Compound & Symmetry & Method & Remark & ΔEf [eV/atom] \\
\hline
SrAgBi & P-6m2 & MS-PBEl & - & -0.61 \\
Ta2MnNi intermetallic & P4/mmm, #123 & LDA & doubtful: it includes the strain energy of another functional's geometry & -0.15 \\
SiSbTe3 & P1, #1 & PET-OMat-S (machine-learned potential) & doubtful: it includes the strain energy of another functional's geometry & -0.01 \\
HfTiVTe6 (hafnium titanium vanadium telluride) & P3m1, #156 & rev-vdW-DF2 & - & -0.60 \\
CaPdInGe (calcium palladium indium germanide) & R3m, #160 & r2SCAN & - & -0.53 \\
ordered Cd0.2Zn0.8Se & I-4m2, #119 & MS2 & doubtful: it includes the strain energy of another functional's geometry & -0.63 \\
Cd2Ga2Sn3 & P-1 & HSE06 & - & 0.13 \\
Zr2CdC (zirconium cadmium carbide) & P63/mmc, #194 & r²SCAN+SOC & - & -0.66 \\
CrVMoN3 (chromium vanadium molybdenum nitride) & P3m1, #156 & SOGGA11 & doubtful & -0.59 \\
MgAg2Sn intermetallic & P4/mmm, #123 & HSE06 & - & -0.12 \\
CaCoSn intermetallic & P4/nmm, #129 & LDA & doubtful & -0.40 \\
Cu6Fe2ZrS8 (copper iron zirconium sulfide) & P-4m2, #115 & PBEsol & not the ground state & -0.49 \\